Compound & Symmetry & Case & Theory & Remark & Result & measured \\
\hline
SnO2 (tin(IV) oxide) & No. 227 & - & GLLB-SC & doubtful & directionally averaged hole effective mass (harmonic mean) 3.048 m_0 & - \\
MgZn3O4 & P3m1 & +1% uniaxial strain along [0001] & GGA-PBEsol & doubtful: the differences between the cells may be largely numerical noise or rounding & directionally averaged hole effective mass (harmonic mean) 0.617 m_0 & - \\
HgPbS2 & No. 160 & - & GGA-PBE & - & directionally averaged hole effective mass (harmonic mean) 0.860 m_0 & - \\
wurtzite ZnSe & P63mc & +1.5% biaxial strain in the (0001) plane & GLLB-SC & - & directionally averaged hole effective mass (harmonic mean) 0.284 m_0 & unstrained ZnSe (zincblende, F-43m): hole mass 0.6 m_e \\
Al2Ga2SbPAs2 & No. 39 & -3% biaxial strain in the (010) plane & r2SCAN meta-GGA & - & directionally averaged hole effective mass (harmonic mean) 0.208 m_0; E(ε) − E(0) 21.63 meV per atom; mean in-plane stress σ∥ (positive = tensile) -4.962 GPa & - \\
BaCaZr2O6 & P4/mmm & - & r2SCAN meta-GGA & doubtful & directionally averaged hole effective mass (harmonic mean) 1.303 m_0 & - \\
8H-carborundum & - & -1.5% uniaxial strain along [0001] & GFN1-xTB (tight binding) & - & directionally averaged hole effective mass (harmonic mean) 0.739 m_0; E(ε) − E(0) 3.390 meV per atom; uniaxial normal stress (compression negative) -6.445 GPa & unstrained SiC (4H, P63mc): hole mass 1 m_e (300 K) \\
InB7N8 & No. 35 & at 2 GPa & GFN1-xTB (tight binding) & doubtful & directionally averaged hole effective mass (harmonic mean) 0.780 m_0 & - \\
rh-diindium trioxide & - & - & GGA-PBE & doubtful & directionally averaged hole effective mass (harmonic mean) 1.671 m_0 & - \\
ordered MoS1.5Se0.5 & No. 12 & +1.6% biaxial strain in the (100) plane, other dimensions held & PBE+D3(BJ) & - & directionally averaged hole effective mass (harmonic mean) 0.731 m_0; E(ε) − E(0) 6.997 meV per atom; mean in-plane stress σ∥ (positive = tensile) 4.030 GPa & - \\
ordered Sn0.5Si0.5S2 & No. 156 & - & r2SCAN meta-GGA & - & directionally averaged hole effective mass (harmonic mean) 0.695 m_0 & - \\
rutile GeO2 & P42/mnm & - & PBE+SOC & - & directionally averaged hole effective mass (harmonic mean) 1.217 m_0 & - \\
Pb2ZrTiO6 (lead zirconate titanate 50/50) & No. 99 & +2.4% biaxial strain in the (001) plane, other dimensions held & GGA-PBEsol & - & directionally averaged hole effective mass (harmonic mean) 0.574 m_0; E(ε) − E(0) 13.87 meV per atom; mean in-plane stress σ∥ (positive = tensile) 6.918 GPa & - \\
GeSb2SeTe3 & No. 160 & - & r2SCAN meta-GGA & - & directionally averaged hole effective mass (harmonic mean) 0.089 m_0 & - \\
ordered Hf0.25Zr0.75O2 & No. 47 & at 9 GPa & WC & doubtful & directionally averaged hole effective mass (harmonic mean) 0.704 m_0 & - \\
GeSb2S4 & No. 160 & - & r2SCAN+rVV10 & doubtful: the gap is so narrow that the bands may be inverted & directionally averaged hole effective mass (harmonic mean) 1.745 m_0 & - \\
ordered Sn0.75Si0.25O2 & No. 71 & +2.25% biaxial strain in the (001) plane, other dimensions held & rSCAN & - & directionally averaged hole effective mass (harmonic mean) 1.505 m_0 & - \\
SnZrBa2O6 & No. 123 & -3% uniaxial strain along [001], other dimensions held & GGA-PBE & doubtful & directionally averaged hole effective mass (harmonic mean) 1.111 m_0 & - \\
VCdAgO4 & No. 62 & -3.6% uniaxial strain along [001], other dimensions held & PBE+U & - & directionally averaged hole effective mass (harmonic mean) 1.877 m_0 & - \\
Ge3N4 & P31c & -1.6% biaxial strain in the (0001) plane & GGA-PBE & doubtful & directionally averaged hole effective mass (harmonic mean) 1.469 m_0; E(ε) − E(0) 7.228 meV per atom & - \\
SrZrO3 (strontium zirconium trioxide) & No. 99 & - & GGA-PBE & doubtful & directionally averaged hole effective mass (harmonic mean) 1.421 m_0 & - \\
α-CdSO4 & Pmn21 & - & GGA-PBEsol & doubtful & directionally averaged hole effective mass (harmonic mean) 6.092 m_0 & - \\
Hf3GeO8 & No. 25 & at 12 GPa & GGA-PBEsol & doubtful & directionally averaged hole effective mass (harmonic mean) 1.553 m_0 & - \\
Sn3GeSi2N8 & No. 5 & +1.6% uniaxial strain along [010], other dimensions held & WC & - & directionally averaged hole effective mass (harmonic mean) 1.572 m_0 & - \\